Calculated properties

A sheet of Ga2SeS (P-3m1) (3 layers) was studied in LDA (VWN), where its calculated energy band gap equals 1.4 eV.
Within LDA, trigonal ordered Ga0.5Al0.5Te (P3m1) (remark: doubtful: it includes the strain energy of another functional's geometry) is found to have a heat of formation of -0.3 eV per atom.
Within r2SCAN+D3(BJ), a Te dopant on an I site (TeI) (site 2 of 2) in β-bismuth monoiodide (C2/m) (on 1 of 12 sublattice sites) (remark: doubtful: the moment doesn't fit the electron count, so bands are partly filled on this k-mesh) is found to have a total magnetization of the cell of 0.500 μB and a largest on-site spin moment of 0.173 μB.
The (11-20) facet of rhombohedral LiOsO3 (lithium osmate) (R-3c) (thickness t = 5.1 Å) was studied in PBE, where its density of states within about 0.2 eV of the Fermi energy equals 0.632 states/eV per atom.
Within PBE, orthorhombic Rb2K2SeS4 (Cmm2) is found to have a cell volume per atom of 33 Å^3/atom.
MnP-type NiSi (Pnma) was studied in PBEsol, where its heat of formation equals -0.6 eV per atom. Measurements on it find a formation enthalpy of -0.464 eV/atom (298 K).
Within LDA, a neutral missing La atom (VLa) in rhombohedral LaScH4 (R-3m) (calculated in a cell of 24 atoms) is found to have a density of states within about 0.4 eV of the Fermi energy of 0.301 states/eV per atom.
Within PBEsol+D3(BJ), monoclinic Bi3SbTe6 (Cm) (remark: doubtful: the gap is so narrow that the bands may be crossed or inverted) is found to have a calculated minimum vertical band gap of 0.125 eV.
Within SevenNet-0 (machine-learned potential), tetragonal ZnCuF4 (I4/mcm) is found to have an ω_max(Γ) of the simulation cell of 432.3 cm^-1.
Within MACE-MPA-0 (machine-learned potential), an ultrathin sheet of monoclinic MoReS4 (Pm) (number of layers: 1) (remark: doubtful: it includes the strain energy of another functional's geometry) is found to have a heat of formation of -0.6 eV per atom.
The (11-20) facet of trigonal SrCeO3 (strontium cerate) (P3m1) (thickness t = 9.6 Å) was studied in SCAN (remark: doubtful: it includes the strain energy of another functional's geometry), where its surface energy per unit area equals 1.0 J/m².
Within PBE, the (001) surface of Nb3CN2 (Immm) (14.1 Å film) is found to have a density of states within about 0.2 eV of the Fermi energy of 0.464 states/eV per atom.
Within PET-OMAD-S (machine-learned potential), RuCuAl4 (I422) is found to have a VRH shear modulus G of 28.85 GPa, a Hill-averaged Young's modulus of 78.83 GPa, a c11 of 133.3 GPa, a c12 of 125.4 GPa, a c13 of 50.18 GPa and a c33 of 169.7 GPa.
The (11-20) facet of rhombohedral CdSnAs2 (cadmium tin arsenide) (R-3m) (thickness t = 7.9 Å) was studied in PBEsol, where its density of states within about 0.2 eV of the Fermi energy equals 0.449 states/eV per atom.
A Ru dopant on a Nb site (RuNb) in R-niobium pentoxide (C2/m) (12.5% Ru-doped) was studied in r2SCAN, where its a equals 12.84 Å, its length of lattice vector b equals 3.829 Å, its cell length c equals 3.945 Å, its average distance from the dopant site to its 6 nearest neighbors equals 1.956 Å and its lattice volume change on a per-atom basis equals -1.115 %.
fluorite-type platinum dialuminide(110) surface (Fm-3m) (thickness t = 8.3 Å) was studied in PBEsol, where its work function equals 4.5 eV.
Within PBEsol, the (110) surface of beta-tin Si (I41/amd) (6.7 Å film) is found to have a mean nearest-neighbour (NN) spacing of 2.433 Å, a z_max − z_min of the slab's atomic positions of 5.054 Å and a minimum nearest-neighbour distance of 2.433 Å.
Within PBEsol, monoclinic ordered In0.75Ga0.25N (Pm) is found to have a mean N–neighbor distance (4 nearest neighbors) of 2.109 Å.
A neutral Co interstitial in V2CoNiSi2 (P-4m2) (24-atom cell) was studied in PBE, where its largest on-site spin moment equals 0.983 μB.
Within SevenNet-l3i5 (machine-learned potential), anti-NiAs-type niobium nitride(10-10) surface (thickness t = 5.2 Å) is found to have a surface energy per unit area of 1.8 J/m².
Within PBE, Sc substituting for Y in a sheet of YCI (1 in 8) is found to have a density of states within about 0.4 eV of the Fermi energy of 0.266 states/eV per atom.
An ultrathin sheet of rhombohedral Sn3SSe5 (R3) (2 monolayers) was studied in PET-OMat-S+D3(BJ) (machine-learned potential), where its cleavage energy Ecl equals 0.4 J/m².
Within SevenNet-0 (machine-learned potential), Al substituting for Zr in ZrNbS3Te (P3m1) (1 in 4) (remark: doubtful: it includes the strain energy of another functional's geometry) is found to have a substitution energy E_sub of 1.1 eV.
Within r2SCAN, neutral interstitial C (C_i) in AlB2-type yttrium diboride (-1% biaxial (0001) strain, 36-atom supercell, Y-rich conditions) (remark: doubtful: it includes the strain energy of another functional's geometry) is found to have a formation enthalpy of 1.0 eV.
Within PBE, monoclinic tungsten diphosphide(100) surface (thickness t = 11.2 Å) is found to have a mean nearest-neighbour (NN) spacing of 2.422 Å, a z_max − z_min of the slab's atomic positions of 9.526 Å and a minimum nearest-neighbour distance of 2.252 Å.
Within r2SCAN, orthorhombic ZrGeO4 (zirconium germanate) (Cmmm) is found to have a CBM effective mass of 0.41 m₀.
Within rev-vdW-DF2, tetragonal V2MnCo (P4/mmm) (remark: doubtful: it includes the strain energy of another functional's geometry) is found to have a heat of formation of -0.2 eV per atom.
An ultrathin sheet of rhombohedral Hf3S5Te (R3) (2 monolayers) was studied in LDA (remark: doubtful), where its IP equals 5.9 eV.
Within PET-OMAD-S (machine-learned potential), a neutral Si vacancy (next to 3 Mo, 5 Si and 2 W) in WMoSi4 (C2/m) (36-atom cell, from the pure elements) is found to have a formation enthalpy of 2.2 eV.
Within r2SCAN, Sn substituting for W (site 1 of 2) in MoW2N3 (P31c) (1 in 12) is found to have an a of 4.964 Å, a cell length c of 5.912 Å, an average distance from the dopant site to its 6 nearest neighbors of 2.438 Å and a lattice volume change on a per-atom basis of 2.993 %.
Within PBEsol, a neutral O vacancy (site 4 of 6) in Ga4SnSiO10 (Amm2) (48-atom cell, from the pure elements) is found to have a formation enthalpy of 4.6 eV.
monoclinic Sn2Ge2Se3Te (Pm) was studied in PBEsol, where its CBM effective mass equals 0.34 m₀.